Calculated properties

Within r2SCAN+rVV10, the reaction MoCl5 → MoCl4(Cl)* + Cl* (in which the surface's Si-Cl bond parts, with what it took from the surface in brackets) on α-cristobalite SiO2(101) at a coverage of 4.9 Cl nm⁻² (1.63 nm² cell) is found to have a Bader net atomic charge of the reacting Si at the saddle point of 3.21 e and a Bader net atomic charge of the reacting Mo at the saddle point of 2.11 e.